r2SCAN+rVV10 predicts that the reaction WF4* → WF3* + F* (further dissociation; following WF6 → WF5* + F* and then WF5* → WF4* + F*; the grafted W is bonded to four W of the surface) on clean W(110) (lateral cell area of 1.13 nm²) has a QTAIM (Bader) charge of the reacting F atom at the transition state of -0.73 e. r2SCAN+rVV10 gives the ligand transfer F* + B(CH3)3 → CH3* + BF(CH3)2, which hands CH3 to a top Ga atom (originally bonded to 3 F and 2 O) on fluorinated β-Ga2O3 (010) surface with an F coverage of 11.6 nm⁻² (A = 1.37 nm² per surface cell) (remark: the surface is metastable, as it has a lower form) a TS Bader partial charge on the reacting F atom of -0.81 e, a TS Bader partial charge on the reacting B atom of 2.07 e and a TS Bader partial charge on the reacting C atom of -0.70 e.